Simulation summary

With HSE06, we obtain for Heusler VRu$_{2}$Si (at p = 2.5 GPa) (remark: not the ground state) a net magnetic moment μ of 0.25 μB/atom.
With r2SCANh, we obtain for In4S2Te3Se (P1) a computed bandgap energy of 1.96 eV.
Calculations on Ta$_{2}$Nb$_{2}$CN (Pm) with PBEsol yield a longitudinal acoustic velocity (polycrystalline average) of 6.132 km s⁻¹, an aggregate shear-wave velocity V$_{S}$ of 3.388 km s⁻¹ and an elastic Debye temperature θ$_{D}$ of 471.8 K.
Calculations on YP5 (P21/m) (-1.6% uniaxial strain along [010]) with MACE-MPA-0 (machine-learned potential) yield a strain energy of 1.727 meV per atom and a σ (uniaxial, tension positive) of -1.649 GPa.
With HSE06, we obtain for HgMoO$_{4}$ (C2/c) ((100) biaxial strain, ε = -1.2%) a computed smallest valence-to-conduction band gap at the same k-point of 3.789 eV.
Calculations on CoPt3 (Pm-3m) (+1.5% biaxial strain in the (001) plane) with HSE06 (remark: without LO-TO splitting) yield an ω$_{max}$(Γ) of 204 1/cm.
Calculations on Pd$_{2}$AgZn$_{6}$ (P$\bar{6}$2m) with r²SCAN yield a V/N of 14.6 Å³/atom.
Calculations on BeZn$_{4}$S$_{5}$ (R3m) with r²SCAN yield a wavenumber of the lowest-lying optical phonon at the Brillouin zone centre (negative if imaginary) of 52.71 1/cm, a lattice thermal conductivity (κ$_{xx}$ + κ$_{yy}$ + κ$_{zz}$)/3 at room temperature of 17.84 W/(m K), a κ$_{ph}$(300 K) perpendicular to the c axis of 19.27 W/(m K) and a directionally averaged lattice thermal conductivity at room temperature without isotope scattering of 19.16 W/(m K).
Calculations on Hf$_{3}$S$_{2}$SeTe$_{3}$ (R3) ((0001) biaxial strain, ε = -2%) with rVV10 (remark: without LO-TO splitting) yield an ω$_{max}$(Γ) of 278 1/cm.
Calculations on α-CdSO4 (Pmn21) (at 4 GPa) with PBEsol yield a polycrystalline shear modulus in the Voigt-Reuss-Hill approximation of 31.52 GPa, a Hill-averaged Young's modulus of 85.06 GPa, a Poisson's ratio ν$_{H}$ in the Hill approximation of 0.349, a longitudinal acoustic velocity (polycrystalline average) of 5.235 km s⁻¹ and an aggregate shear-wave velocity V$_{S}$ of 2.521 km s⁻¹.
With PET-OMat-S (machine-learned potential), we obtain for CaInP (P3m1) (remark: without LO-TO splitting) an ω$_{max}$(Γ) of 245 1/cm.
With PBEsol, we obtain for Ti$_{2}$MoCu (Fm$\bar{3}$m) a resistivity ρ at 300 K of 17.1 μΩ·cm.
With r2SCAN-L, we obtain for Ge$_{5}$C (P$\bar{6}$m2) (lattice fixed to that of Si$_{5}$C) a density of states within about 0.4 eV of the Fermi energy of 0.142 states/eV per atom.
With HSE03, we obtain for Au$_{2}$In$_{2}$PdSb (R3m) a computed bandgap energy of 0.00 eV.
With optB88-vdW, we obtain for IrPt$_{3}$Rh$_{4}$ (R$\bar{3}$m) (at p = 1.5 GPa) a density of states within about 0.2 eV of the Fermi energy of 1.623 states/eV per atom.
Calculations on Heusler ZrPd$_{2}$Al with MS-B86bl yield a V/N of 16.6 Å³/atom.